DFT results

DFT-HSE06 predicts that CdHg$_{6}$SeS$_{6}$ (Imm2) has a direction-averaged hole mass m$_{h}$ (harmonic mean) of 0.133 m_0.
DFT-r2SCAN gives the $\mathrm{K_{Sr}}$ defect in Sr$_{2}$Pd$_{3}$GaGe$_{4}$ (C222) (site fraction 1/6) (remark: doubtful: it includes the strain energy of another functional's geometry) an energy of substitution of 1.90 eV.
DFT-HSE06 predicts that the (010) surface of BiSb3Te6 (P21/m) (8.5 Å film) has a conduction band minimum below the vacuum level of 4.15 eV.
DFT-PBEsol predicts that the neutral $\mathrm{He_{i}}$ defect in SrMg$_{2}$Zn$_{9}$ (C2/m) (supercell size: 36 atoms, reference: pure elements) has a ΔE$_{f}$ of 1.78 eV.
HSE12s predicts that Co$_{2}$Pt$_{2}$Ni$_{3}$(100) surface (C2/m) (film thickness 8.0 Å) has a calculated band-gap energy of 0.00 eV.
GAM gives the $\mathrm{Sb_{Ge}}$ defect (site 1 of 3) in MgLa$_{2}$Ir$_{3}$Ge$_{4}$ (C222) (site fraction 1/12) (remark: doubtful: it includes the strain energy of another functional's geometry) an energy of substitution of 0.32 eV.
DFT-HSE06 gives Rb2MgCl2Br2 (I4/mmm) an atomic volume of 31.3 A^3/atom.
DFT-HSE06 gives the $\mathrm{Bi_{Si}}$ defect (9-fold site) in hexagonal ScRuSi (site fraction 1/9) a DOS within ~0.4 eV of E$_{F}$ of 0.181 states/eV per atom.
mBEEF predicts that Cr$_{2}$CoC(010) surface (Pnma) (film thickness 9.7 Å) (remark: doubtful) has a DOS within ~0.2 eV of E$_{F}$ of 0.698 states/eV per atom, a spin polarization near the Fermi level of 58.05 % and a largest local magnetic moment (spin contribution) of 2.920 μB.
DFT (LDA) gives the $\mathrm{Mg_{Bi}}$ defect in monoclinic Ba$_{2}$BiTaO$_{6}$ (site fraction 1/4) (remark: doubtful: it includes the strain energy of another functional's geometry) an energy of substitution of -2.82 eV.
DFT-PBEsol gives a (010) slab of Pt$_{2}$B (~8 Å thick, outermost Pt replaced by Au) a mean nearest-neighbour distance of 2.121 Å, a thickness between the outermost atoms of 7.475 Å and a minimum distance d$_{min}$ from a substitution site to any atom in the rest of the slab of 2.176 Å.
DFT-r2SCAN gives quaternary Heusler CrFeCoGe (F-43m) a calculated band-gap energy of 0.00 eV.
r²SCAN+rVV10 gives Li substituting for Ge in GeSe2 (I-42d) (1 in 10) an energy of substitution of 1.56 eV.
PET-OMat-S (machine-learned potential) predicts that the $\mathrm{B_{C}}$ defect (site 2 of 2) in CsCaCO$_{3}$F (P-62m) (site fraction 1/6) has an energy of substitution of -0.82 eV.
DFT-r2SCAN gives the (110) surface of Cs2AgFeCl6 (Fm-3m) (10.7 Å film) (remark: not the ground state) a net magnetization of 0.50 Bohr magnetons per atom.
DFT-PBEsol gives Pd4Ni4Pt (I4/mmm) an atomic volume of 12.9 A^3/atom.